Simulation summary

| Compound | Space group | Case | lab value | Functional | Remark | Result |
|---|---|---|---|---|---|---|
| 4H-BaRuO3 | P63/mmc | - | a = 5.73, c = 9.5 Å (4H, ceramic) | r²SCAN | - | unit-cell parameter a 5.736 Å; unit cell dimension c 9.478 Å |
| HgZn5Se3Te3 | P3m1 | neutral Se-on-Zn antisite (site 3 of 5), 36-atom cell, from the pure elements | - | BLYP | doubtful: it includes the strain energy of another functional's geometry | defect formation enthalpy ΔHf 2.91 eV |
| Ba3ScNb2O9 | P-3m1 | neutral Ba vacancy (site 2 of 2), 45-atom cell, from the pure elements | - | AM05 | doubtful: it includes the strain energy of another functional's geometry | defect formation enthalpy ΔHf 3.00 eV |
| Cu8Pd | I4/mmm, No. 139 | (100) face, d_slab = 7.6 Å | - | HISS | - | near-Fermi-level density of states (DOS, window half-width ≈ 0.2 eV) 0.238 states/eV per atom |
| murdochite-type Mg6MnO8 | - | neutral V(O) (5-fold site), vs. pure elements, 30 atoms/cell | - | HSE | - | defect formation enthalpy ΔHf 5.01 eV |
| TeTi | I41md, No. 109 | - | - | HSE12 | - | calculated electronic gap between occupied and empty levels 0.068 eV |
| Pt12AgZn3 | P4/mmm | neutral Ag-on-Zn antisite (site 1 of 2), 32-atom cell | - | r²SCAN | - | near-Fermi-level density of states (DOS, window half-width ≈ 0.4 eV) 0.751 states/eV per atom |
| ZrMoO4 | Cmmm | - | - | MACE-MPA-0 (machine-learned potential) | - | average volume per atom 12.9 Å³ per atom |
| BaSrAu4 | P6/mmm | (11-20) surface, 4.8 Å film | - | GGA-PBEsol | - | near-Fermi-level density of states (DOS, window half-width ≈ 0.2 eV) 0.333 states/eV per atom |
| Te4Tl4Zr | C2/m, No. 12 | (110) face, d_slab = 12.1 Å | - | r²SCAN | - | ionization energy 4.74 eV |
| AuMoTi2 | Fm-3m, No. 225 | neutral V(Au), vs. pure elements, 32 atoms/cell | - | GGA-PBEsol | - | defect formation enthalpy ΔHf 2.57 eV |
| Fe2Co2Ni | I4mm | (100) surface, 7.4 Å film | - | r²SCAN | - | WF 4.29 eV |
| Mn2Pd9Zr | P4/mmm, No. 123 | neutral Mn(Pd) (site 2 of 4), calculated in a cell of 24 atoms | - | r²SCAN | - | near-Fermi-level density of states (DOS, window half-width ≈ 0.4 eV) 0.480 states/eV per atom; spin polarisation in the vicinity of the Fermi level 6.58 %; total spin magnetic moment of the cell 22.76 μ_B; largest on-site spin moment 4.143 μ_B |
| Al8Mn4Y | I4/mmm, No. 139 | - | - | GGA-PBEsol | - | near-Fermi-level density of states (DOS, window half-width ≈ 0.4 eV) 0.688 states/eV per atom |
| MoN6TaW4 | P-6m2, No. 187 | - | - | r2SCAN+SOC | - | near-Fermi-level density of states (DOS, window half-width ≈ 0.4 eV) 0.474 states/eV per atom |
| FeIr4Ru4 | I4/mmm, No. 139 | - | - | r²SCAN | - | near-Fermi-level density of states (DOS, window half-width ≈ 0.2 eV) 0.962 states/eV per atom; spin polarisation in the vicinity of the Fermi level -17.23 %; largest on-site spin moment 3.005 μ_B |
| β-RbCrCl3 | C2/m | (100) surface, 18.0 Å film | - | HSE | not the ground state | ionization energy 5.09 eV |
| Cu3Ni3Sn2 | Pm, No. 6 | - | - | r²SCAN | - | density ρ 9.504 g/cc; average distance from each atom to its closest neighbor 2.585 Å; unit-cell parameter a 4.682 Å; cell length b 4.280 Å; unit cell dimension c 5.267 Å; angle between the a and c axes of the conventional cell 90.47 deg |
| Al2CuNiPt2 | R3m, No. 160 | neutral V(Al) (site 1 of 2), vs. pure elements, 24 atoms/cell | - | HSE | doubtful: it includes the strain energy of another functional's geometry | defect formation enthalpy ΔHf 2.91 eV |
| Zr2Al2Si2C5 | R-3m | Ge substituting for C (4-fold site), 1 in 15 | - | MACE-MPA-0 (machine-learned potential) | - | ΔE_sub 2.95 eV |
| AlFe5Mn2 | I4/mmm, No. 139 | (100) face, d_slab = 7.7 Å | - | HSE | - | magnetic moment per atom 2.61 μB per atom |
| Au4BaLa | P6/mmm, No. 191 | (11-20) face, d_slab = 9.5 Å | - | SOGGA | doubtful: it includes the strain energy of another functional's geometry | surface formation energy 0.93 J m⁻² |
| Hf2PtSe8Ti | P2/m, No. 10 | - | - | r2SCAN+D3(BJ) | - | average volume per atom 23.6 Å³ per atom |
| Sn3SiS6 | R3 | - | - | AK13 | - | hole conductivity effective mass (directional harmonic mean) 1.139 m_e |